| compound | symmetry | method | lattice parameter a [Å] | length of lattice vector c [Å] | volumetric mass density [g cm⁻³] | average distance from each atom to its closest neighbor [Å] |
|---|---|---|---|---|---|---|
| PbCdF₄ | R3̄m, #166 | PBE | 4.084 | 19.68 | 6.933 | 2.408 |